Simulation summary

According to PET-OMAD-S (machine-learned potential), GaAlNP (Pmm2) (-0.75% uniaxial strain along [100]) has an E_strain of 0.503 meV/atom and an applied uniaxial stress (σ > 0 for tension) of -1.313 GPa.

At the SevenNet-0 (machine-learned potential) level, Sr2CuO3 (Immm) (+0.75% uniaxial strain along [010]) shows an E_strain of 0.347 meV/atom and an applied uniaxial stress (σ > 0 for tension) of 0.991 GPa.

At the PET-OMat-S (machine-learned potential) level, Sn2SiGe3 (Imm2, no. 44) (+1% (001) biaxial strain, out-of-plane dimension fixed) shows an E_strain of 1.897 meV/atom and an average in-plane stress (tensile positive) of 1.089 GPa.

According to PBE+D3(BJ), ordered W0.5Mo0.5Se2 (P-3m1, no. 164) (+1.5% (0001) biaxial strain) has an E_strain of 5.771 meV/atom and an average in-plane stress (tensile positive) of 3.234 GPa.

According to PET-OMat-S (machine-learned potential), HfCoNiSi2 (I-4m2, no. 119) (+2.4% (110) biaxial strain) has an E_strain of 15.89 meV/atom and an average in-plane stress (tensile positive) of 7.711 GPa.

At the PET-MAD-S 1.6+D3(BJ) (machine-learned potential) level, B3 BeSe (-1.2% strain applied along the [111] axis) shows an E_strain of 1.258 meV/atom and an applied uniaxial stress (σ > 0 for tension) of -2.025 GPa.

At the Stillinger-Weber (force field) level, ZnS (P3m1) (-3% biaxial strain in the (0001) plane, other dimensions held) shows an E_strain of 28.96 meV/atom and an average in-plane stress (tensile positive) of -9.881 GPa.

According to GGA-PBEsol, IrAgCuAl9 (P4mm, no. 99) (+2.25% (001) biaxial strain) (remark: doubtful) has an E_strain of 7.961 meV/atom.

At the PET-OMat-S (machine-learned potential) level, L10 FeNi (-2% strain applied along the [110] axis) shows an E_strain of 1.470 meV/atom and an applied uniaxial stress (σ > 0 for tension) of -2.066 GPa.

At the r2SCAN+rVV10 level, anatase TiO2 (I41/amd) (-1% biaxial strain in the (110) plane) shows an E_strain of 2.056 meV/atom and an average in-plane stress (tensile positive) of -2.292 GPa.

At the MACE-MPA-0+D3(BJ) (machine-learned potential) level, Sc4Al3N7 (R-3m, no. 166) (+1% (0001) biaxial strain) shows an E_strain of 3.344 meV/atom and an average in-plane stress (tensile positive) of 5.288 GPa.

At the rev-vdW-DF2 level, Ge2BiSbTe5 (R3m, no. 160) (+3% [11-20]/[0001] shear strain) shows an E_strain of 1.112 meV/atom and a shear component of the stress tensor of 0.363 GPa.

According to GGA-PBE, Ga2AlN3 (Cm) (-0.75% biaxial strain in the (001) plane) has an E_strain of 1.484 meV/atom and an average in-plane stress (tensile positive) of -2.686 GPa.

At the GGA-PBEsol level, KPtS6I (P312, no. 149) (-1.5% (10-10) biaxial strain) shows an E_strain of 1.445 meV/atom and an average in-plane stress (tensile positive) of -0.498 GPa.

At the GGA-PBEsol level, a sheet of ordered MoS0.5Se1.5 (uniaxial Δa/a_0 = +3% at fixed transverse dimensions, with a the shortest lattice vector) shows an E_strain of 9.248 meV/atom and a uniaxial membrane stress (negative in compression) of 3.299 N/m.

According to SevenNet-l3i5+D3(BJ) (machine-learned potential), ordered Sc0.8Al0.2N (I4/mmm, no. 139) (+2% strain applied along the [100] axis) has an E_strain of 4.748 meV/atom and an applied uniaxial stress (σ > 0 for tension) of 7.020 GPa.

According to MACE-MPA-0 (machine-learned potential), Hf4Zr2C3N3 (Cm) (-1.2% biaxial strain in the (010) plane) has an E_strain of 6.294 meV/atom and an average in-plane stress (tensile positive) of -6.974 GPa.

According to PET-MAD-S 1.6 (machine-learned potential), YSc2N3 (P4/mmm) (+0.75% biaxial strain in the (100) plane) has an E_strain of 1.701 meV/atom and an average in-plane stress (tensile positive) of 2.886 GPa.

At the MACE-MPA-0 (machine-learned potential) level, Zn3SSeTe (P3m1, no. 156) (-1% (0001) biaxial strain) shows an E_strain of 1.588 meV/atom and an average in-plane stress (tensile positive) of -1.053 GPa.

At the PBE+D3(BJ) level, Hf2ZrSSe5 (P3m1, no. 156) (+1.6% (0001) biaxial strain) shows an E_strain of 5.243 meV/atom and an average in-plane stress (tensile positive) of 2.138 GPa.

According to PET-OMAD-S+D3(BJ) (machine-learned potential), K2Sn2AsSb (P3m1) (-2% uniaxial strain along [1-100]) has an E_strain of 1.444 meV/atom and an applied uniaxial stress (σ > 0 for tension) of -0.737 GPa.

At the SevenNet-0 (machine-learned potential) level, RbNaHI (P4mm, no. 99) (-1% strain applied along the [001] axis) shows an E_strain of 0.231 meV/atom and an applied uniaxial stress (σ > 0 for tension) of -0.213 GPa.

According to PET-OMat-S (machine-learned potential), a sheet of BiSbI6 (uniaxially strained by +2% along a shortest lattice vector) has an E_strain of 0.786 meV/atom and a uniaxial membrane stress (negative in compression) of 0.188 N/m.

According to PET-MAD-S 1.6 (machine-learned potential), CoNiSi4 (R-3m, no. 166) (+2% (10-10) biaxial strain) has an E_strain of 8.591 meV/atom and an average in-plane stress (tensile positive) of 5.271 GPa.

At the DFT-LDA level, ordered Cd0.2Hg0.8S (I-4m2, no. 119) (+3% strain applied along the [110] axis) shows an E_strain of 1.782 meV/atom and an applied uniaxial stress (σ > 0 for tension) of 0.818 GPa.

According to rigid-ion Morse (force field), ZrGeSi2O8 (C2, no. 5) (-3% (100) biaxial strain) has an E_strain of 1.050 meV/atom and an average in-plane stress (tensile positive) of -0.371 GPa.

According to PET-OMat-S+D3(BJ) (machine-learned potential), NaGe3P3 (Pmc21) (-3% biaxial strain in the (001) plane) has an E_strain of 10.85 meV/atom and an average in-plane stress (tensile positive) of -2.797 GPa.

According to GGA-PBE, Pb2SeTe (R-3m) (+1% biaxial strain in the (0001) plane, other dimensions held) has an E_strain of 1.747 meV/atom and an average in-plane stress (tensile positive) of 0.919 GPa.

According to MACE-MPA-0 (machine-learned potential), AgNi2Al (P3m1, no. 156) (-3.6% (10-10) biaxial strain, out-of-plane dimension fixed) has an E_strain of 39.05 meV/atom and an average in-plane stress (tensile positive) of -14.14 GPa.

According to GGA-PBE, Cd2Hg2SeTe3 (Cm) (+3.38% shear strain between [100] and [010]) has an E_strain of 1.343 meV/atom and a shear component of the stress tensor of 0.369 GPa.

At the r²SCAN level, Si2GeO6 (C2, no. 5) (+2.4% (001) biaxial strain, out-of-plane dimension fixed) shows an E_strain of 3.112 meV/atom and an average in-plane stress (tensile positive) of 2.010 GPa.

At the PET-OMat-S (machine-learned potential) level, Co4Ni4Si3Ge (Pm) (+1% uniaxial strain along [010]) shows an E_strain of 0.788 meV/atom and an applied uniaxial stress (σ > 0 for tension) of 2.302 GPa.